{"formula": "FeGa7Al24N32", "sg": "Cm", "case": "(10-1) surface", "xc": "r2SCAN", "remark": "may be polar", "surface energy [J/m²]": 3.09}